Simulation summary

formula	case	functional	remark	quadrupole coupling C_Q of ¹⁷O [MHz]
InGaZnO4 in the amorphous state	O atom (bonded to 2 Ga and 1 Zn; to 1 In, 2 Ga and 1 Zn without the defect; 2.47 Å from the defect) at an O vacancy (charge +2; the missing O was bonded to 2 Ga and 1 Zn; nearest metals Ga at 2.3 Å, Zn at 2.4 Å, Ga at 2.4 Å, Ga at 3.1 Å and In at 3.5 Å)	HSE06 on r²SCAN geometries	such values missed their lab check; a learned potential made the glass	4.38